VS2, sheet | GGA-PBE | D(E) averaged from about 0.2 eV below to about 0.2 eV above E_F: 0.796 states/eV per atom
tetragonal OSSn (P4/nmm, tetragonal), with the lattice vectors of MoOS | LDA | D(E) averaged from about 0.2 eV below to about 0.2 eV above E_F: 0.407 states/eV per atom
orthorhombic TaZr (Cmmm, orthorhombic) | GGA-PBE | D(E) averaged from about 0.2 eV below to about 0.2 eV above E_F: 1.646 states/eV per atom | mean magnitude of the group velocity on the Fermi surface: 4.241 10⁵ m/s
orthorhombic AlAsGaN (Pmm2, orthorhombic), uniaxially strained by -2% along [001] | GGA-PBEsol | D(E) averaged from about 0.2 eV below to about 0.2 eV above E_F: 0.134 states/eV per atom | E(ε) − E(0): 1.329 meV per atom | tension-positive uniaxial stress: -1.331 GPa
orthorhombic CGe3Si4 (Amm2, orthorhombic) | GGA-PBEsol | D(E) averaged from about 0.2 eV below to about 0.2 eV above E_F: 0.130 states/eV per atom
monoclinic NbO6RuSr2 (C2/m, monoclinic), +2% uniaxial deformation along [010], cell otherwise fixed | GGA-PBEsol | D(E) averaged from about 0.2 eV below to about 0.2 eV above E_F: 0.334 states/eV per atom | spin polarization P close to the Fermi level: -73.49 % | maximum site-projected spin moment: 0.754 μ_B | E(ε) − E(0): 4.003 meV per atom | tension-positive uniaxial stress: 5.523 GPa
tetragonal Li3S2Se (P4/mmm, tetragonal), 10 GPa | GGA-PBE | D(E) averaged from about 0.2 eV below to about 0.2 eV above E_F: 0.259 states/eV per atom
cubic niobium(IV) carbide | rSCAN | D(E) averaged from about 0.2 eV below to about 0.2 eV above E_F: 0.352 states/eV per atom | mean magnitude of the group velocity on the Fermi surface: 8.475 10⁵ m/s
Si2CGe (Pmn21), -0.75% biaxial strain in the (001) plane | LDA | D(E) averaged from about 0.2 eV below to about 0.2 eV above E_F: 0.120 states/eV per atom
trigonal AgInSe2 (AISe) (P3m1, trigonal) | GGA-PBEsol | D(E) averaged from about 0.2 eV below to about 0.2 eV above E_F: 0.182 states/eV per atom
hexagonal Bi5Sn (P-62m, hexagonal) | r²SCAN (remark: doubtful) | D(E) averaged from about 0.2 eV below to about 0.2 eV above E_F: 0.554 states/eV per atom
K2TaNbS6 (P4/m), at 6 GPa | GGA-PBE | D(E) averaged from about 0.2 eV below to about 0.2 eV above E_F: 0.246 states/eV per atom